Simulation summary

According to r²SCAN, AgAl5Co2NiRh (Amm2) (remark: doubtful: the cell and its end members may not have kept one structure) has a mixing energy relative to Co2RhNi2Al5 and Co2RhAg2Al5 in the Amm2 structure of 13.62 meV per atom.

At the PBE0-1/3 level, O16Pt4SSe3 (Imm2) shows a mean atomic volume of 11.7 Å³/atom.

At the SevenNet-0 (machine-learned potential) level, the CoGeHf(001) surface (Pnma) (10.7-Å-thick slab) shows an E_surf of 1.94 J/m2.

At the rev-vdW-DF2 level, Bi2GaHf4Zr2 (Amm2) (remark: doubtful: it includes the strain energy of another functional's geometry) shows a mixing energy relative to Hf6GaBi2 and Zr6GaBi2 in the P-62m structure of -35.55 meV per atom.

At the PET-OMat-S (machine-learned potential) level, Nb2IrSi2 (P4/mbm) shows a bulk modulus K of 198 GPa.

At the r²SCAN level, neutral V_Zn in Ge2PdYZn (I-4m2) (25-atom supercell) shows an average nearest-neighbor outward relaxation at the defect site of -0.249 Å and a displacement d_max of the most displaced host atom of 0.253 Å.

According to r²SCAN, the AgAuBr4Cl2Cs2(100) surface (I4/mmm) (7.5-Å-thick slab) has an E_surf of 0.16 J/m2.

At the GGA-PBEsol level, Sn substituting for Ni in Ni3In (P63/mmc) (1 in 18) shows a mean density of states in a window of roughly ±0.4 eV centred on E_F of 0.971 states/eV per atom and a highest spin magnetic moment among all atomic sites of 0.000 μB.

At the HSE06 level, Cd_Al in Al2BRh6 (Fm-3m) (site fraction 1/8) shows a mean density of states in a window of roughly ±0.4 eV centred on E_F of 0.497 states/eV per atom.

At the HSE06 level, Ca3Cu7Zn2 (R-3m) shows an E_f of -0.13 eV atom⁻¹.

At the rMS-RPBEl level, Pt_Fe in Fe4P2Sc (P4_2/mnm) (site fraction 1/16) (remark: doubtful: it includes the strain energy of another functional's geometry) shows a substitution energy of -0.34 eV.

According to LDA, Y6Ge2As3Se (P-1) has a mean density of states in a window of roughly ±0.4 eV centred on E_F of 0.372 states/eV per atom.

At the SevenNet-l3i5 (machine-learned potential) level, neutral V_Fe (site 1 of 3) in Fe7Hf2 (C2/m) (36-atom simulation cell, Hf-rich chemical potentials) shows a formation energy of 1.29 eV.

At the HSE06 level, Be substituting for Sb (next to 3 Se and 3 Te) in Sb2Se2Te (R3m) (12.5% Be) shows a calculated largest energy gap near the Fermi level of 0.608 eV and a calculated occupied-unoccupied gap of 0.000 eV.

Experiment gives UO3 (phase not stated) a formation enthalpy of -302 kcal/mol (298 K). According to HSE06, UO3 (P212121) has an E_f of -3.24 eV atom⁻¹.

At the MS-PBEl level, GaIn2SeTe2 (Imm2) shows a mean density of states in a window of roughly ±0.2 eV centred on E_F of 0.398 states/eV per atom.